Crystal; Space group; Case; Functional; Remark; Result
CaLaAuSSe2; Cmcm, orthorhombic; -; GAM; -; enthalpy of formation -1.16 eV per atom
C4H8N2S2; C2/c, monoclinic; external pressure of 2 GPa; PBEsol+D3(BJ); -; directionally averaged hole effective mass (harmonic mean) 2.272 m0
CoCu2; P-3m1, trigonal; (0001) plane strained biaxially by -3%; PBEsol+SOC; -; "N(E) within ~0.2 eV of EF 0.753 states/eV per atom; maximum local spin moment 1.406 μ_B; maximum absolute local orbital moment 0.052 μ_B"
AuCd4; I4/m, tetragonal; lattice fixed to that of AuAg4; DFT (r2SCAN); -; K0 158 GPa
Fe5Pt2PdNi2; P4/mmm, tetragonal; (100) plane strained biaxially by -1.2%; DFT (PBEsol); -; total magnetic moment per atom 1.60 μ_B/atom
Co2NiIr2Al5; P1, triclinic; P1-ordered; r²SCAN+rVV10; doubtful: it includes the strain energy of another functional's geometry; energy relative to the Cm ordering 15.44 meV/atom
Hf2Nb3N4; P-3m1, trigonal; -; PET-OMat-S (machine-learned potential); -; wavenumber of the lowest-lying optical phonon at the Brillouin zone centre (negative if imaginary) 44.75 cm-1
BaCa3O4; Cmmm, orthorhombic; -; DFT (PBEsol); doubtful; directionally averaged hole effective mass (harmonic mean) 0.922 m0
WAlS4; Pmmm, orthorhombic; -; DFT (PBEsol); -; volume 18.4 Å³ per atom
CBr3F; Pnma, orthorhombic; -; r²SCAN+D3(BJ); doubtful; electron band mass 1.50 m0
AuSbAs; P213; -; DFT (r2SCAN); -; enthalpy of formation -0.03 eV per atom
Li3SbO4; I4/mmm; -; DFT (r2SCAN); -; electron band mass 0.63 m0
B2AsBi; R3m, rhombohedral; -1% strain applied along the [11-20] axis; DFT (r2SCAN); -; volume 17.0 Å³ per atom
TaNb2Ni2Al7; Cm; -3% uniaxial strain along [010]; PET-OMat-S (machine-learned potential); -; volume 15.0 Å³ per atom
Sr2NiO3F; P4/nmm, tetragonal; -; PET-OMat-S (machine-learned potential); -; volume 14.0 Å³ per atom
Cs2NaVClF5; I4mm, tetragonal; AFM stacking of FM (101) layers; HSEsol; -; maximum local spin moment 1.863 μ_B
CrMnAl2; P4/mmm, tetragonal; -; DFT (PBEsol); -; wavenumber of the lowest-lying optical phonon at the Brillouin zone centre (negative if imaginary) 176.8 cm-1
Nb3Ti2Se7Te3; P3m1; -; r²SCAN+rVV10; -; N(E) within ~0.4 eV of EF 0.493 states/eV per atom
LiHfIrSn; F-43m, cubic; -; DD-PBE0; -; theoretical bandgap energy 2.10 eV
Fe9Mo3Co2; Amm2, orthorhombic; -; DFT (PBEsol); -; volume 11.8 Å³ per atom
CrIrGa; P3m1; -; DFT (PBEsol); doubtful; enthalpy of formation -0.20 eV per atom
LuTaO4; Cmc21, orthorhombic; +3% strain applied along the [001] axis; DFT (PBEsol); -; electron band mass 1.62 m0
Li6WO6; R-3, rhombohedral; -; DFT (PBEsol); -; volume 9.3 Å³ per atom
Heusler TiRu2Al; Fm-3m, cubic; -; hybrid DFT (HSE06); -; "N(E) within ~0.2 eV of EF 0.684 states/eV per atom; average vF 4.106 10⁵ m/s; G_Hill 103.2 GPa; Hill-averaged Young's modulus 270.1 GPa; elastic stiffness c11 388.1 GPa; elastic stiffness c12 158.7 GPa"
V3Al; P4/mmm; -; r²SCAN+rVV10; -; "N(E) within ~0.2 eV of EF 0.774 states/eV per atom; average vF 2.354 10⁵ m/s; relative energy E_rel (reference: P63/mmc structure) -77.68 meV/atom"
TiRe3S4Se4; P3m1, trigonal; -; HISS; -; N(E) within ~0.4 eV of EF 0.475 states/eV per atom
NbCr3Al2C2; P3m1; -3% biaxial strain in the (0001) plane, other dimensions held; DFT (PBEsol); doubtful: the average over energy may be far from the value at the Fermi level itself, and can even change the other way; N(E) within ~0.2 eV of EF 0.642 states/eV per atom
In5Al2Sb7; I-4m2, tetragonal; -; DFT (r2SCAN); -; electron band mass 0.03 m0
C8H12N4; P-1, triclinic; -; rVV10; -; electron band mass 3.47 m0
TlInAl2Po4; P4/nbm, tetragonal; -; BEEF-vdW; doubtful: it includes the strain energy of another functional's geometry; enthalpy of formation -0.25 eV per atom
Au2O; Imma; -; SevenNet-l3i5 (machine-learned potential); doubtful: it relaxed to a cell whose proportions differ from the given one's by over 8%; volume 17.6 Å³ per atom
Ni3InSn3; Cm, monoclinic; -; MACE-MPA-0 (machine-learned potential); -; wavenumber of the lowest-lying optical phonon at the Brillouin zone centre (negative if imaginary) 79.30 cm-1